r²SCAN gives InGaSnO5 [P2/m] an energy above hull of 15 meV/atom, a cohesive energy of 4.76 eV/atom, a density of 6.20 g/cm³ and a formation energy with spin-orbit coupling of -1.914 eV/atom.

r2SCAN+U+rVV10 predicts that FeZrCl6 [C2/c] has an energy above hull of 0.0 meV/atom and a density of 2.98 g/cm³.

r2SCAN+rVV10 gives CdI2-type SiS2 [P-3m1] an energy above hull of 98 meV/atom, a cohesive energy of 4.31 eV/atom and a density of 2.79 g/cm³. Experimentally, SiS2 (Ibam) has a cohesive energy of 4.21 eV per atom (heats of formation). Experimentally, SiS2 (orthorhombic, Ibam) has a density of 2.04 g/cm³.

r2SCAN+rVV10 gives Ba4BiAsO [I4mm] an energy above hull of 0.0 meV/atom, a cohesive energy of 4.25 eV/atom, a density of 5.74 g/cm³ and a formation energy with spin-orbit coupling of -1.767 eV/atom.